rev-vdW-DF2 predicts that HfSnNa2O4 [No. 8] has a mean distance from the Na site to its 4 nearest neighbours of 2.256 Å.